{"formula": "C4H7NO4", "sg": "P21", "xc": "r2SCAN+rVV10", "mean on site force constant (C) [N/m]": 849, "mean on site force constant (H) [N/m]": 230, "mean on site force constant (O) [N/m]": 448, "mean on site force constant (N) [N/m]": 952}
{"formula": "ZrRhSn", "sg": "P6̄2c", "xc": "r2SCAN", "mean on site force constant (Zr) [N/m]": 121, "mean on site force constant (Rh) [N/m]": 141, "mean on site force constant (Sn) [N/m]": 166}
{"formula": "CuSe₆F₂", "sg": "P1̄", "xc": "r2SCAN+rVV10", "mean on site force constant (Cu) [N/m]": 201, "mean on site force constant (Se) [N/m]": 126, "mean on site force constant (F) [N/m]": 91}
{"formula": "NiMnIn2O6", "sg": "P21/c", "xc": "r2SCAN+U", "mean on site force constant (Ni) [N/m]": 220, "mean on site force constant (Mn) [N/m]": 456, "mean on site force constant (In) [N/m]": 228, "mean on site force constant (O) [N/m]": 204}